| crystal | symmetry | functional | density of states within about 0.4 eV of the Fermi level [states/eV per atom] | spin polarisation near the Fermi level [%] | largest spin moment on one atom [μB] | energy of mixing from Fe3B and Co3B in the Pnma structure [meV/atom] |
|---|---|---|---|---|---|---|
| monoclinic FeCo<sub>5</sub>B<sub>2</sub> (iron cobalt boride) | P2<sub>1</sub> | DFT (r2SCAN) | 0.717 | -60.04 | 2.622 | -6.083 |